When IrNi2InB in P4/mmm is calculated with DFT (r2SCAN), the near-Fermi-level density of states (DOS, window half-width ≈ 0.2 eV) is 0.496 states/eV per atom.

We ran OFR2 on BaCuGe in P63/mmc and found that its near-Fermi-level density of states (DOS, window half-width ≈ 0.2 eV) is 0.728 states/eV per atom.

We ran LDA (VWN) on hcp Al in P63/mmc (-0.8% uniaxial strain along [0001]) and found that its near-Fermi-level density of states (DOS, window half-width ≈ 0.2 eV) is 0.406 states/eV per atom and its average vF is 15.10 10⁵ m/s.

We ran MS-PBEl on ordered Ta1.5Nb0.5Cr in P4/mmm (lattice parameters set to Ta3NbMo2 values) and found that its near-Fermi-level density of states (DOS, window half-width ≈ 0.2 eV) is 1.190 states/eV per atom.

When NiAs-type titanium monoarsenide (pressurized to 8 GPa) is calculated with DFT (LDA), the near-Fermi-level density of states (DOS, window half-width ≈ 0.2 eV) is 0.754 states/eV per atom and the average vF is 3.239 10⁵ m/s.

We ran r2SCAN+D3(BJ)+SOC on GaAl3N2Bi2 in Cmm2 (on the lattice of GaAl3N2Sb2) and found that its near-Fermi-level density of states (DOS, window half-width ≈ 0.2 eV) is 0.221 states/eV per atom.

When Lu2PtAl3 in R-3m (lattice parameters set to La2PtAl3 values) is calculated with DFT-PBEsol, the near-Fermi-level density of states (DOS, window half-width ≈ 0.2 eV) is 0.611 states/eV per atom, the direction-averaged Drude plasma frequency is 4.534 eV, the in-plane Drude plasma frequency is 4.442 eV, the Drude plasma energy ħω_p along the c axis is 4.714 eV, the ρ × λ (directional average) is 12.97 10⁻¹⁶ Ω m² and the (ρλ)_ab is 13.70 10⁻¹⁶ Ω m².

When La2CdSi in Fm-3m is calculated with BLYP, the near-Fermi-level density of states (DOS, window half-width ≈ 0.2 eV) is 0.833 states/eV per atom and the average vF is 3.269 10⁵ m/s.

When Si3C in R3m (pressurized to 10 GPa) is calculated with HSE03 (remark: doubtful: the result may owe much to the strain of another method's geometry), the near-Fermi-level density of states (DOS, window half-width ≈ 0.2 eV) is 0.188 states/eV per atom and the average vF is 8.923 10⁵ m/s.

When AgBi2AsS2 in I-4m2 (pressurized to 1 GPa) is calculated with DFT (r2SCAN), the near-Fermi-level density of states (DOS, window half-width ≈ 0.2 eV) is 0.240 states/eV per atom.

We ran DFT (r2SCAN) on Ag2Te2S in C2/m and found that its near-Fermi-level density of states (DOS, window half-width ≈ 0.2 eV) is 0.451 states/eV per atom.

We ran DFT (r2SCAN) on Nb3RuN4 in P-3m1 and found that its near-Fermi-level density of states (DOS, window half-width ≈ 0.2 eV) is 0.600 states/eV per atom.

We ran OFR2 on ZrTiIr in Imma and found that its near-Fermi-level density of states (DOS, window half-width ≈ 0.2 eV) is 0.761 states/eV per atom.

We ran DFT (LDA) on HfRuCoZn in F-43m and found that its near-Fermi-level density of states (DOS, window half-width ≈ 0.2 eV) is 0.940 states/eV per atom and its average vF is 2.902 10⁵ m/s.

When niobium(IV) sulfide in R3m (lattice parameters set to NbSe2 values) is calculated with DFT (LDA), the near-Fermi-level density of states (DOS, window half-width ≈ 0.2 eV) is 1.026 states/eV per atom and the average vF is 2.087 10⁵ m/s.

When TaB in Cmcm is calculated with DFT (LDA), the near-Fermi-level density of states (DOS, window half-width ≈ 0.2 eV) is 0.209 states/eV per atom and the average vF is 6.672 10⁵ m/s.

We ran MS1 on SrCa2LaNi in P4/mmm (-2.25% (100) biaxial strain) and found that its near-Fermi-level density of states (DOS, window half-width ≈ 0.2 eV) is 0.712 states/eV per atom, its E_strain is 8.547 meV per atom and its mean in-plane normal stress in the tension-positive convention is -1.634 GPa.

When antiperovskite Sc3AlC in Pm-3m is calculated with WC, the near-Fermi-level density of states (DOS, window half-width ≈ 0.2 eV) is 0.228 states/eV per atom.

We ran r2SCAN+rVV10 on CdSn in Pm-3m (on the lattice of InSn) and found that its near-Fermi-level density of states (DOS, window half-width ≈ 0.2 eV) is 0.482 states/eV per atom and its average vF is 12.48 10⁵ m/s.

We ran MN15-L on α-ThSi2-type LaGe2 in I41/amd (+1.5% uniaxial strain along [001]) (remark: doubtful) and found that its near-Fermi-level density of states (DOS, window half-width ≈ 0.2 eV) is 0.351 states/eV per atom.

We ran DFT (r2SCAN) on TaNiB in Cmcm and found that its near-Fermi-level density of states (DOS, window half-width ≈ 0.2 eV) is 0.322 states/eV per atom, its direction-averaged Drude plasma frequency is 3.611 eV and its ρ × λ (directional average) is 16.81 10⁻¹⁶ Ω m².

When Ca2HfNbN4 in P2/m is calculated with hybrid DFT (HSE06), the near-Fermi-level density of states (DOS, window half-width ≈ 0.2 eV) is 0.179 states/eV per atom.

When CuHf2Sb3 in P-4m2 is calculated with rSCAN, the near-Fermi-level density of states (DOS, window half-width ≈ 0.2 eV) is 0.484 states/eV per atom.

When YHf2Rh3 in P4/mmm is calculated with SCAN, the near-Fermi-level density of states (DOS, window half-width ≈ 0.2 eV) is 0.685 states/eV per atom.